Simulation summary

When zinc blende SiGe is calculated with PBE, the a-axis length is 5.600 Å, the crystallographic density Dx is 3.810 g/cm^3, the average nearest-neighbor distance ⟨dNN⟩ is 2.425 Å and the average distance from Ge to its 4 nearest neighbors is 2.425 Å.
When B substituting for Si in Ru4GeSi3 (R3) (1 in 12) is calculated with PBEsol, the a-axis length is 6.610 Å, the length of lattice vector c is 8.242 Å, the average of the 13 shortest interatomic distances from the doping site is 2.679 Å and the lattice volume change on a per-atom basis is -1.127 %.